* VCr4N3 (P6_3/mmc): GGA-PBEsol magnetic moment per atom 0.45 μ_B/atom
* PtSiGe (P4_2/mmc): RPA@r²SCAN E − E(P4/nmm ordering) 35.55 meV atom⁻¹
* VZrTiTe6 (Cm), biaxial ε_∥ = -0.8%, (001) plane: r2SCAN meta-GGA density of states N(E) averaged over approximately E_F ± 0.2 eV 0.369 states/eV per atom, spin polarization near E_F 43.21 %, maximum atom-resolved spin moment 1.892 Bohr magnetons
* Al2Rh4FeIn (P4/mmm): optB88-vdW (remark: not the ground state; doubtful: it includes the strain energy of another functional's geometry) heat of formation -0.58 eV atom⁻¹
* InK3H2F4 (C2/m): HSE06+BSE binding energy of the lowest zero-momentum exciton 1.601 eV, optical gap (lowest bright exciton) 5.053 eV, refractive index n at 589 nm with electron-hole interaction 1.601
* CuSnPbSe3 (P2_1/m): r2SCAN meta-GGA heat of formation -0.41 eV atom⁻¹
* C2H6N4Se2 (P2_1/c), at 4.5 gigapascals: r²SCAN+D3(BJ) average electron effective mass 1.80 mₑ
* ZrPdF6 (R-3), at 3 gigapascals: r2SCAN meta-GGA volume change -10.56 %
* Bi4SnS7 (P-3m1): rev-vdW-DF2 calculated direct band gap 0.551 eV
* Ge3AsO4F3 (R3), at 4 gigapascals: MACE-MPA-0 (machine-learned potential) V/N 14.9 Å^3/atom
* Ta7Ni (Im-3m), +2.25% biaxial strain in the (110) plane, other dimensions held: r2SCAN meta-GGA density of states N(E) averaged over approximately E_F ± 0.2 eV 1.074 states/eV per atom, mean in-plane stress (negative in compression) 8.794 GPa
* CoNiGe (I4mm): GGA-PBEsol V/N 11.3 Å^3/atom
* MgCu2SiS4 (Pmn21), +1% biaxial strain in the (001) plane: SevenNet-l3i5 (machine-learned potential) strain energy 1.443 meV atom⁻¹, mean in-plane stress (negative in compression) 1.208 GPa
* TaInO4 (Cmcm): r2SCAN meta-GGA G_H 37.62 GPa, Young's modulus E in the Hill approximation 96.90 GPa, isotropic Poisson ratio (VRH) 0.288, longitudinal sound velocity v_l (polycrystalline) 4.331 km s⁻¹, transverse wave speed c_T in a polycrystalline solid 2.364 km s⁻¹
* Sb6S2Te7 (C2/m): HSE06+D3(BJ) calculated direct band gap 0.237 eV
* Ag5Se2Cl (C2/m): HSE06 hybrid DFT V/N 22.7 Å^3/atom